| Crystal | System | Functional | Remark | Result |
|---|---|---|---|---|
| a-GaZnO (Ga:Zn = 5:1) | Ga atom (neighbours O at 1.88, 1.89, 1.93 and 1.98 Å; H at 1.68 Å; nearest metal Ga at 2.78 Å; 1.68 Å from the defect) at interstitial H (charge -1; as H on metal; nearest metals Ga at 1.7 Å, Ga at 1.8 Å, Ga at 2.8 Å, Ga at 3.0 Å and Ga at 3.6 Å) | LAK ΔSCF on r2SCAN geometries | not checked against measurements; a learned potential made the glass; usually not the lowest form at this charge; includes a lasting rearrangement of the glass; without the cell's charged background, about 0.2 eV higher per unit of positive charge | Ga 2p XPS binding energy shift vs. the mean over Ga atoms in the defect-free film -0.34 eV |
| amorphous oxide with a metal composition of In:Ga:Zn = 2:3:1 | Ga atom (with a share of the trapped electrons; neighbours O at 1.88, 1.89, 2.12 and 2.14 Å; nearest metal In at 2.71 Å; 1.95 Å from the defect) at an O vacancy (charge 0; the missing O was bonded to 2 In and 2 Ga; nearest metals In at 1.9 Å, Ga at 1.9 Å, Ga at 2.4 Å, In at 2.4 Å and In at 3.6 Å) | LAK ΔSCF on r2SCAN geometries | not checked against measurements; a learned potential made the glass | Ga 2p XPS binding energy shift vs. the mean over Ga atoms in the defect-free film -0.30 eV |
| a-InGaO (In:Ga = 1:1) | Ga atom (with a share of the trapped electrons; neighbours O at 1.89, 1.90 and 1.94 Å; nearest metal In at 2.66 Å; 1.97 Å from the defect) at an O vacancy holding one H (charge -1; as H on metal; the missing O was bonded to 1 In and 2 Ga; nearest metals Ga at 2.0 Å, Ga at 2.2 Å, In at 2.3 Å, In at 2.8 Å and In at 3.5 Å) | HSE06 ΔSCF on r2SCAN geometries | not checked against measurements; a learned potential made the glass; metals trap two of the electrons, and in HSE06 such forms are almost never as stable as charge +1; includes a lasting rearrangement of the glass; without the cell's charged background, about 0.2 eV higher per unit of positive charge | Ga 2p XPS binding energy shift vs. the mean over Ga atoms in the defect-free film -0.57 eV |
| pseudomorphic Al0.25Ga0.75N on GaN(0001) | Ga atom (bonded to 3 N at 1.87 Å; 2.4 Å from the defect's centre; 6.0 Å into the Al0.25Ga0.75N from the interface at the N face (000-1) of GaN) at an N vacancy (charge +3; 6.1 Å into the Al0.25Ga0.75N from the interface at the Ga face (0001) of GaN) in a stack | HSE06 ΔSCF | atoms' shifts narrowly missed their lab check; one small model of the interface; the alloy is an ordered stand-in | Ga 2p core-level shift relative to the same atom in the defect-free structure 1.93 eV |
| a-GaZnO (Ga:Zn = 1:1) | Ga atom (with a share of the trapped electrons; neighbours O at 1.82, 1.87 and 1.99 Å; nearest metal Zn at 2.62 Å; 1.5 Å from the defect) at an O vacancy with one H 2.2 Å away (charge -1; as H on metal; the missing O was bonded to 1 Ga and 3 Zn; the metals nearest to the vacant site are Ga at 1.5 Å, Zn at 1.7 Å, Zn at 1.8 Å, Zn at 2.0 Å and Ga at 3.3 Å) | r2SCAN ΔSCF | not checked against measurements; a learned potential made the glass; metals trap two of the electrons; without the cell's charged background, about 0.2 eV higher per unit of positive charge | Ga 2p XPS binding energy shift vs. the mean over Ga atoms in the defect-free film -0.54 eV |
| amorphous Ga-Zn oxide (Ga:Zn = 2:1) | Ga atom (with a share of the trapped electrons; neighbours O at 1.79, 1.97 and 1.99 Å; nearest metal Ga at 2.44 Å; 1.23 Å from the defect) at an O vacancy (charge 0; the missing O was bonded to 2 Ga and 1 Zn; nearest metals Ga at 1.2 Å, Ga at 1.5 Å, Zn at 2.7 Å, Ga at 3.5 Å and Zn at 3.6 Å) | HSE06 ΔSCF on r2SCAN geometries | not checked against measurements; a learned potential made the glass; includes a lasting rearrangement of the glass | Ga 2p XPS binding energy shift vs. the mean over Ga atoms in the defect-free film -0.32 eV |
| amorphous oxide with a metal composition of In:Ga:Zn = 1:4:1 | Ga atom (neighbours O at 1.84, 1.84, 1.85 and 1.86 Å; nearest metal Zn at 3.02 Å; 2.39 Å from the defect) at interstitial H (charge +1; as a hydroxyl; nearest metals Ga at 2.4 Å, Zn at 2.5 Å, Ga at 3.1 Å, Ga at 3.2 Å and Ga at 3.3 Å) | HSE06 ΔSCF on r2SCAN geometries | not checked against measurements; a learned potential made the glass; includes a lasting rearrangement of the glass; without the cell's charged background, about 0.2 eV higher per unit of positive charge | Ga 2p XPS binding energy shift vs. the mean over Ga atoms in the defect-free film 0.56 eV |
| a-InGaO (In:Ga = 3:1) | Ga atom (neighbours O at 1.82, 1.85 and 1.86 Å; H at 1.56 Å; nearest metal Ga at 3.02 Å; 1.56 Å from the defect) at an O vacancy holding one H (charge +1; as H on metal; the missing O was bonded to 2 In and 2 Ga; nearest metals Ga at 1.9 Å, In at 2.3 Å, Ga at 2.4 Å, In at 2.5 Å and Ga at 3.4 Å) | HSE06 ΔSCF on r2SCAN geometries | not checked against measurements; a learned potential made the glass; the structure isn't a minimum in HSE06; includes a lasting rearrangement of the glass; without the cell's charged background, about 0.2 eV higher per unit of positive charge | Ga 2p XPS binding energy shift vs. the mean over Ga atoms in the defect-free film -0.14 eV |
| Al2O3 on InGaZnO4 (both amorphous) | Ga atom (bonded to 5 O at 1.91 to 2.01 Å; 3.7 Å from the defect's centre; 0.6 Å into the amorphous InGaZnO4 from the interface) at a Ga vacancy with added 2 H (charge -1; 2.3 Å into the amorphous InGaZnO4 from the interface) in a stack | PBEsol ΔSCF on HSE06 geometries | atoms' shifts narrowly missed their lab check; one small model of the interface; includes a wider rearrangement of the stack; an unsure alignment; the passivant doesn't stay bonded at the defect | Ga 2p CLS vs. mean BE inside defect-free a-InGaZnO4 -0.33 eV; gallium 2p chemical shift excluding final-state screening, referred to the average photoemission line inside the amorphous InGaZnO4 film without the defect -0.48 eV; screening contribution to the Ga 2p binding-energy shift with respect to the average inside the a-InGaZnO4 without the defect 0.15 eV |